Calculated properties

We ran r2SCAN on diniobium pentoxide (Nb₂O₅) (P2/m) and found that its structural energy difference relative to the I4/mmm form is -137.5 meV atom⁻¹.